Simulation summary

* S4 Se2 W1 Zr2 in No. 187: HSE06+D3(BJ) theoretical band-gap energy 0.00 eV
* HfV2C2 in Immm: PET-MAD-S 1.6 (machine-learned potential) bulk elastic modulus 177 GPa